First-principles data

Ga on the Zn site in zinc-blende ZnPo (1 in every 16 substituted) was studied in DFT-PBEsol (remark: doubtful: the k-mesh, or the interpolation on it, may be too coarse), where its substitution energy equals 0.46 eV.